As3LiO8 (space group C2/m, No. 12)
functional: PBEsol
remark: doubtful
harmonic mean of the directional hole effective masses: 2.299 m_0

As2CsMg3PZn (space group Pmm2, No. 25)
functional: PBEsol
harmonic mean of the directional hole effective masses: 0.395 m_0

CsLi2RbSSe (space group Amm2, No. 38)
functional: HSE06
remark: doubtful
harmonic mean of the directional hole effective masses: 1.338 m_0

CsNa2AsO4 (space group I-42m)
functional: r²SCAN
remark: doubtful
harmonic mean of the directional hole effective masses: 1.915 m_0